{"compound": "LaPdSiN", "space_group": "P4/nmm", "method": "PET-OMat-S (machine-learned potential)", "lowest optical phonon at the zone centre (negative if imaginary) [cm⁻¹]": 96.59}
{"compound": "Fr5CuO2Te", "space_group": "P4/mmm", "method": "hybrid DFT (HSE06)", "lowest optical phonon at the zone centre (negative if imaginary) [cm⁻¹]": 24.88}
{"compound": "β-Co2As2O7", "space_group": "C2/m", "system": "at 15 GPa", "method": "hybrid DFT (HSE06)", "remark": "doubtful: the cells may be in different spin or electronic states, so their differences needn't come from the stated change", "lowest optical phonon at the zone centre (negative if imaginary) [cm⁻¹]": -365.8}
{"compound": "In5AlSb6", "space_group": "P-4m2", "method": "DFT-PBEsol", "lowest optical phonon at the zone centre (negative if imaginary) [cm⁻¹]": 31.20, "mean lattice thermal conductivity at 300 K [W/(m K)]": 8.672, "lattice thermal conductivity across the c axis at 300 K [W/(m K)]": 9.516, "mean lattice thermal conductivity at 300 K with a single isotope of each element [W/(m K)]": 8.715}
{"compound": "CaSF", "space_group": "C2/m", "method": "HSEsol+SOC", "lowest optical phonon at the zone centre (negative if imaginary) [cm⁻¹]": 86.30}
{"compound": "Zn2GeO4 (zinc germanate)", "space_group": "Cmmm", "method": "DFT-PBEsol", "lowest optical phonon at the zone centre (negative if imaginary) [cm⁻¹]": 70.86}
{"compound": "Li5NBr2", "space_group": "Immm", "method": "PET-OMat-S (machine-learned potential)", "lowest optical phonon at the zone centre (negative if imaginary) [cm⁻¹]": 79.14}
{"compound": "PbCl4 (lead(IV) chloride)", "space_group": "C2/c", "system": "at 1.5 GPa", "method": "LDA+SOC", "lowest optical phonon at the zone centre (negative if imaginary) [cm⁻¹]": 36.26}
{"compound": "Ba2SeH2", "space_group": "I4/mmm", "system": "+1% biaxial strain in the (100) plane, other dimensions held", "method": "DFT (r2SCAN)", "lowest optical phonon at the zone centre (negative if imaginary) [cm⁻¹]": 69.66}
{"compound": "Ta3TiMo2", "space_group": "P4/mmm", "method": "EAM (force field)", "lowest optical phonon at the zone centre (negative if imaginary) [cm⁻¹]": 83.94}
{"compound": "Pb2Cd2S3Se", "space_group": "R-3m", "method": "PET-OMAD-S (machine-learned potential)", "lowest optical phonon at the zone centre (negative if imaginary) [cm⁻¹]": 45.60}
{"compound": "NaLi2Sb", "space_group": "Amm2", "method": "SevenNet-0 (machine-learned potential)", "lowest optical phonon at the zone centre (negative if imaginary) [cm⁻¹]": -46.40}